GGA-PBEsol gives the (0001) surface of Rh2Cu2Zn3 in R-3m (18.1 Å film) a DOS within ~0.2 eV of E$_{F}$ of 0.506 states/eV per atom.